Calculated properties

Within r2SCAN+rVV10, ML phosphorene contacted by Ag (110) is found to have an unrelaxed work of separation W_sep of 0.969 J m-2, an interlayer distance of 2.48 Å, a work function Φ of the contact of 4.18 eV and a sheet-induced vacuum level shift of 0.254 eV. Within r2SCAN+rVV10, I4/mmm CaO2(001) on Fm-3m Na2Te(110) is found to have an interfacial work of separation of 0.551 J m-2, a minimum atom–atom distance between film and substrate of 2.00 Å and a dipole-induced potential shift at the interface of -0.133 eV. Within r2SCAN+rVV10 with HSE06 band edges, the HfO2 (010) (Pbca)/BiGaO3 (100) heterojunction, coincidence cell 3 is found to have a valence band offset (HfO2 relative to BiGaO3) of -1.04 eV and a conduction band offset (HfO2 relative to BiGaO3) of 2.03 eV. a HfTi gate on a-HfO2 was studied in r2SCAN (remark: a learned potential made the glass), where its work function of the metal surface exposed by separating the interface equals 3.57 eV and its unrelaxed work of separation equals 4.14 J m-2.